Ti$_{2}$Cr$_{2}$AlN$_{3}$ (titanium chromium aluminum nitride) in P6$_{3}$mc, -3% biaxial strain in the (0001) plane; PBE (remark: doubtful: a reported test of magnetic order or of stability may not show what is said of it); net magnetic moment 0.46 μB per atom
MnVO3 in R3c; r2SCAN (remark: doubtful: two programs disagree under PBEsol); net magnetic moment 1.20 μB per atom